We ran HSE on B_Mg-Sc_Mg in MgO (most favourable atomic arrangement for each defect charge) (remark: not checked against measurements) and found that its change in defect formation energy at -1.5% volumetric strain under hydrostatic deformation, charge state 0 is 169 meV, its change in defect formation energy at +1.5% volumetric strain under hydrostatic deformation, charge state 0 is -173 meV, its change in defect formation energy at -2% biaxial strain in the (001) plane, most favorable orientation, charge state 0 is 112 meV, its change in defect formation energy at +2% biaxial strain in the (001) plane, most favorable orientation, charge state 0 is -417 meV, its E_form(ε = -1%) − E_form(ε = 0), uniaxial σ ∥ [110], q = 0, lowest-energy orientation is -24 meV and its E_form(ε = +1%) − E_form(ε = 0), uniaxial σ ∥ [110], q = 0, lowest-energy orientation is -170 meV.

We ran HSE on the point defect Sn_B in cubic BAs (No. 216) (most favourable atomic arrangement for each defect charge) (remark: not checked against measurements) and found that its ΔE^f (q = +1, EF = Ev, hydrostatic, ΔV/V0 = -1.5%) is 337 meV, its ΔE^f (q = +1, EF = Ev, hydrostatic, ΔV/V0 = +1.5%) is -327 meV, its change in defect formation energy at -2% biaxial strain in the (001) plane for charge state +1, with the Fermi level at the VBM is 796 meV, its change in defect formation energy at +2% biaxial strain in the (001) plane for charge state +1, with the Fermi level at the VBM is -467 meV, its ΔE^f (q = +1, EF = Ev, σ ∥ [110], ε = -1%) is 236 meV and its ΔE^f (q = +1, EF = Ev, σ ∥ [110], ε = +1%) is -117 meV.

When a technetium dopant on a zinc site in zincite (ZnO) (in its lowest form at each charge) is calculated with HSE (remark: the spin is unsure; not checked against measurements), the ΔE^f (q = +2, EF = Ev, hydrostatic, ΔV/V0 = -1.5%) is 144 meV, the ΔE^f (q = +2, EF = Ev, hydrostatic, ΔV/V0 = +1.5%) is -146 meV, the change in defect formation energy at -2% biaxial strain in the (001) plane for charge state +2, with the Fermi level at the VBM is 343 meV, the change in defect formation energy at +2% biaxial strain in the (001) plane for charge state +2, with the Fermi level at the VBM is -356 meV, the formation energy at -1% strain under [100] uniaxial stress relative to the unstrained crystal, charge state +2, energetically most favourable orientation, Fermi level at the valence band maximum is 78 meV and the formation energy at +1% strain under [100] uniaxial stress relative to the unstrained crystal, charge state +2, energetically most favourable orientation, Fermi level at the valence band maximum is -21 meV.

When Fe on Ga's site next to interstitial F in wurtzite GaN (P63mc) (in its lowest form at each charge) is calculated with HSE (remark: not checked against measurements), the ΔE^f (q = -1, EF = Ev, hydrostatic, ΔV/V0 = -1.5%) is 177 meV, the ΔE^f (q = -1, EF = Ev, hydrostatic, ΔV/V0 = +1.5%) is -172 meV, the change in defect formation energy at -2% biaxial strain in the (001) plane for charge state -1, with the Fermi level at the VBM is 294 meV, the change in defect formation energy at +2% biaxial strain in the (001) plane for charge state -1, with the Fermi level at the VBM is -439 meV, the formation energy at -1% strain under [100] uniaxial stress relative to the unstrained crystal, charge state -1, energetically most favourable orientation, Fermi level at the valence band maximum is 12 meV and the formation energy at +1% strain under [100] uniaxial stress relative to the unstrained crystal, charge state -1, energetically most favourable orientation, Fermi level at the valence band maximum is -88 meV.

We ran HSE on Sc on Si's site next to vanadium (V, which isn't a vacancy) on Si's site in 4H-SiC (P63mc) (in its lowest form at each charge) (remark: not checked against measurements) and found that its ΔE^f (q = -1, EF = Ev, hydrostatic, ΔV/V0 = -1.5%) is 297 meV, its ΔE^f (q = -1, EF = Ev, hydrostatic, ΔV/V0 = +1.5%) is -291 meV, its change in defect formation energy at -2% biaxial strain in the (001) plane for charge state -1, with the Fermi level at the VBM is 695 meV, its change in defect formation energy at +2% biaxial strain in the (001) plane for charge state -1, with the Fermi level at the VBM is -915 meV, its formation energy at -1% strain under [100] uniaxial stress relative to the unstrained crystal, charge state -1, energetically most favourable orientation, Fermi level at the valence band maximum is 57 meV and its formation energy at +1% strain under [100] uniaxial stress relative to the unstrained crystal, charge state -1, energetically most favourable orientation, Fermi level at the valence band maximum is -223 meV.

When Ga on Sb's site next to a vacancy of Sb in zinc-blende GaSb (F-43m) (in its lowest form at each charge) is calculated with HSE (remark: not checked against measurements), the ΔE^f (q = -1, EF = Ev, hydrostatic, ΔV/V0 = -1.5%) is -121 meV, the ΔE^f (q = -1, EF = Ev, hydrostatic, ΔV/V0 = +1.5%) is 96 meV, the E_f(ε) − E_f(0) for charge state q = -1 with EF at the VBM, biaxial strain ε = -2% in the (001) plane, most favorable orientation is -432 meV, the E_f(ε) − E_f(0) for charge state q = -1 with EF at the VBM, biaxial strain ε = +2% in the (001) plane, most favorable orientation is -106 meV, the formation energy at -1% strain under [110] uniaxial stress relative to the unstrained crystal, charge state -1, energetically most favourable orientation, Fermi level at the valence band maximum is -199 meV and the formation energy at +1% strain under [110] uniaxial stress relative to the unstrained crystal, charge state -1, energetically most favourable orientation, Fermi level at the valence band maximum is -36 meV.

We ran HSE on Se_Si-Zn_Si in Si (most favourable atomic arrangement for each defect charge) and found that its ΔE^f (q = +1, EF = Ev, hydrostatic, ΔV/V0 = -1.5%) is 68 meV, its ΔE^f (q = +1, EF = Ev, hydrostatic, ΔV/V0 = +1.5%) is -70 meV, its E_f(ε) − E_f(0) for charge state q = +1 with EF at the VBM, biaxial strain ε = -2% in the (001) plane, most favorable orientation is 103 meV, its formation energy at -1% strain under [110] uniaxial stress relative to the unstrained crystal, charge state +1, energetically most favourable orientation, Fermi level at the valence band maximum is 42 meV and its formation energy at +1% strain under [110] uniaxial stress relative to the unstrained crystal, charge state +1, energetically most favourable orientation, Fermi level at the valence band maximum is -20 meV.

When Si_Ga-V_As in GaAs (most favourable atomic arrangement for each defect charge) is calculated with HSE, the change in defect formation energy at -1.5% volumetric strain under hydrostatic deformation, charge state 0 is -125 meV, the change in defect formation energy at +1.5% volumetric strain under hydrostatic deformation, charge state 0 is 107 meV, the change in defect formation energy at -2% biaxial strain in the (001) plane, most favorable orientation, charge state 0 is -449 meV, the change in defect formation energy at +2% biaxial strain in the (001) plane, most favorable orientation, charge state 0 is 50 meV, the E_form(ε = -1%) − E_form(ε = 0), uniaxial σ ∥ [110], q = 0, lowest-energy orientation is -170 meV and the E_form(ε = +1%) − E_form(ε = 0), uniaxial σ ∥ [110], q = 0, lowest-energy orientation is -10 meV.

We ran HSE on In on Zn's site next to a vacancy of Se in zinc-blende ZnSe (F-43m) (in its lowest form at each charge) (remark: not checked against measurements) and found that its ΔE^f (q = -1, EF = Ev, hydrostatic, ΔV/V0 = -1.5%) is -94 meV, its ΔE^f (q = -1, EF = Ev, hydrostatic, ΔV/V0 = +1.5%) is 71 meV, its E_f(ε) − E_f(0) for charge state q = -1 with EF at the VBM, biaxial strain ε = -2% in the (001) plane, most favorable orientation is -402 meV, its E_f(ε) − E_f(0) for charge state q = -1 with EF at the VBM, biaxial strain ε = +2% in the (001) plane, most favorable orientation is -116 meV, its formation energy at -1% strain under [110] uniaxial stress relative to the unstrained crystal, charge state -1, energetically most favourable orientation, Fermi level at the valence band maximum is -129 meV and its formation energy at +1% strain under [110] uniaxial stress relative to the unstrained crystal, charge state -1, energetically most favourable orientation, Fermi level at the valence band maximum is -44 meV.

When Be on Ga's site next to interstitial Li in beta-Ga2O3 (C2/m) (in its lowest form at each charge) is calculated with HSE (remark: the supercell may bias an open shell's anisotropy; not checked against measurements), the ΔE^f (q = +1, EF = Ev, hydrostatic, ΔV/V0 = -1.5%) is 28 meV, the ΔE^f (q = +1, EF = Ev, hydrostatic, ΔV/V0 = +1.5%) is -30 meV, the change in defect formation energy at -2% biaxial strain in the (001) plane for charge state +1, with the Fermi level at the VBM is -76 meV, the change in defect formation energy at +2% biaxial strain in the (001) plane for charge state +1, with the Fermi level at the VBM is 133 meV, the ΔE^f (q = +1, EF = Ev, σ ∥ [100], ε = -1%) is 69 meV and the ΔE^f (q = +1, EF = Ev, σ ∥ [100], ε = +1%) is -74 meV.

We ran HSE on Mg_Sc-Zr_Sc in cubic Sc₂O₃ (No. 206) (most favourable atomic arrangement for each defect charge) (remark: not checked against measurements) and found that its change in defect formation energy at -1.5% volumetric strain under hydrostatic deformation, charge state 0 is -1 meV, its change in defect formation energy at +1.5% volumetric strain under hydrostatic deformation, charge state 0 is -2 meV, its change in defect formation energy at -2% biaxial strain in the (001) plane, most favorable orientation, charge state 0 is -10 meV, its change in defect formation energy at +2% biaxial strain in the (001) plane, most favorable orientation, charge state 0 is -16 meV, its E_form(ε = -1%) − E_form(ε = 0), uniaxial σ ∥ [110], q = 0, lowest-energy orientation is -7 meV and its E_form(ε = +1%) − E_form(ε = 0), uniaxial σ ∥ [110], q = 0, lowest-energy orientation is -7 meV.

When Ga_Zr-Ge_Zr in monoclinic ZrO₂ (No. 14) (most favourable atomic arrangement for each defect charge) is calculated with HSE (remark: not checked against measurements), the ΔE^f (q = -3, EF = Ev, hydrostatic, ΔV/V0 = -1.5%) is 164 meV, the ΔE^f (q = -3, EF = Ev, hydrostatic, ΔV/V0 = +1.5%) is -112 meV, the change in defect formation energy at -2% biaxial strain in the (001) plane for charge state -3, with the Fermi level at the VBM is 280 meV, the change in defect formation energy at +2% biaxial strain in the (001) plane for charge state -3, with the Fermi level at the VBM is -274 meV, the ΔE^f (q = -3, EF = Ev, σ ∥ [100], ε = -1%) is 130 meV and the ΔE^f (q = -3, EF = Ev, σ ∥ [100], ε = +1%) is -129 meV.